crystal  space group  system  experiment  method  remark  result
GaIn2ScO6  R3  -  -  LDA  -  bulk modulus K 195 GPa
trigonal tellurium  -  -  bulk modulus 23.02 GPa (hexagonal)  PBEsol  -  bulk modulus K 36 GPa
PbTi2Ba3O9  Amm2  -  -  PBE  -  electron band mass 0.55 m₀
VCr3C4  Pmmm  -  -  PBE  -  ΔE_f 0.0 eV per atom
PdCoFe2  P4/mmm  (001) biaxial strain, ε_∥ = -4.5%, ε_⊥ = 0  -  EAM (force field)  without LO-TO splitting  maximum zone-center phonon frequency (no LO-TO splitting) 345 cm⁻¹
TaSrSbO6  F-43m  -  -  PBE  -  electron band mass 0.35 m₀
Cd2TeSe  P-4m2  -3% biaxial strain parallel to (001)  -  PW91  -  calculated bandgap energy 0.3 eV
Mn3Ba2As2O2  I-4m2  -2% uniaxial strain parallel to [110]  -  revPBE  doubtful  spin polarisation near the Fermi level -52.30 %
MgZn  P4/mmm  -  MgZn (oP4 (AuCd type), Pmma): band gap 0 eV (a metal, no gap)  PBE  -  calculated bandgap energy 0.0 eV
SnBe2SiN4  Aem2  -  -  LDA  doubtful  electron band mass 0.47 m₀
CrTiCa2O6  P4/mmm  under 12 GPa  -  PBE  -  a 3.755 Å; lattice parameter c 7.536 Å; density ρ 4.314 g/cm3; mean nearest-neighbour distance 2.024 Å; minimum first-shell distance around Cr 1.856 Å; distance from Cr to its farthest first-shell neighbor 1.877 Å
ZrTiSi2  P21/m  +1% biaxial strain in the (100) plane  -  PET-OMat-S (machine-learned potential)  -  E_strained − E_unstrained 2.942 meV atom⁻¹; average in-plane stress (tensile positive) 2.815 GPa